Calculated properties

Crystal	Symmetry	System	Theory	Remark	Electron effective mass [m_e]	measured
Sr4Hf3O10	I4/mmm	-	TASK	-	0.53	-
C12H9NOS2	P2_1/c, no. 14	under an applied pressure of 2 GPa	rVV10	doubtful: the cell isn't fully relaxed	3.54	-
C2H4Bi4	Cc, no. 9	-	rVV10	-	0.52	-
NaPbRhH6	F-43m, no. 216	-	r2SCAN	-	0.47	-
C2H8MgN2O4S2	P2_1/c, no. 14	under an applied pressure of 8 GPa	r2SCAN+rVV10	-	1.13	-
NaScTe2	R-3m	-	HSE12	-	0.52	-
BaZrGeO5	C2/c	-	HLE17	-	0.74	-
Ge2Bi2S2Te3	R3m, no. 160	biaxially strained by -0.8% in the (0001) plane	rev-vdW-DF2	-	0.22	-
GaIn4AsP4	R3m, no. 160	-	PBEsol	-	0.04	-
Cs2Au2HfSe4	C222, no. 21	-	LMBJ	-	0.34	-
YBr3	R-3, no. 148	-	r2SCAN+D3(BJ)	-	1.63	-
Al2GeS	I-42d, no. 122	-	mBJ	-	0.37	-
C4H9P7	P2_1/m, no. 11	-	r2SCAN+D3(BJ)	-	1.16	-
SiC	P3m1, no. 156	[11-20]–[0001] shear strain: +1.5%	PBEsol	doubtful	0.35	unstrained SiC (alpha, wurtzite, P63mc): electron mass 0.6 m_e (300 K)
AuAlSe2	I-42d, no. 122	constrained to the AgAlSe2 lattice	HSE06	-	0.11	-
SeO3	Cmcm, no. 63	under an applied pressure of 2 GPa	r2SCAN+D3(BJ)	-	0.58	-